First-principles data

orthorhombic VZrSi2 (space group Pmmm) | PET-OMat-S (machine-learned potential) | volume 16 Å3/atom